Calculations on Tl$_3$La$_2$PmS$_6$ in No. 12 with r2SCAN+rVV10 yield an effective electron mass at 2° to the a direction of 1.0 mₑ, an electron effective mass along [010] of 1.3 mₑ and an effective electron mass at 2° to the ab-plane normal of 3.2 mₑ. With r2SCAN, we obtain for MgRhCu$_2$ in No. 123 an average volume per atom of 13.2 Å^3/atom.